Calculated properties

Calculations on the Cu_{Si} defect in diamond cubic Si (charge -2, spin 1/2, about Cs symmetry, nucleus: Si with 4 Si at 2.36 to 2.37 Å, 5.72 Å from the atom with the most spin, mean of 2 alike) with r2SCAN on HSE06 geometries yield a local spin population from Voronoi analysis of 0.038 electrons.